When a two-dimensional structure of InSbTeSe2 is calculated with PET-OMat-S+D3(BJ) (machine-learned potential), the mixing enthalpy ΔH_mix with respect to InSbTe3 and InSbSe3 in the same 2D structure is 22.07 meV atom⁻¹.
When a two-dimensional structure of ordered InSbTe1.5Se1.5 is calculated with MACE-MPA-0 (machine-learned potential), the mixing enthalpy ΔH_mix with respect to InSbTe3 and InSbSe3 in the same 2D structure is 17.75 meV atom⁻¹.